Computed values

crystal; case; method; remark; shortest O-Cu bond length between adsorbate and surface [Å]; shortest Ru-O bond length between adsorbate and surface [Å]; largest Ru-O bond length change upon adsorption [Å]
RuO4 adsorbed on the clean Cu2O(111) surface; molecular adsorption, coverage 0.81 nm⁻²; r²SCAN+rVV10; "partly dissociated, with a bond stretched by over 18%; a bond of the surface opens"; 1.84; 2.16; 0.317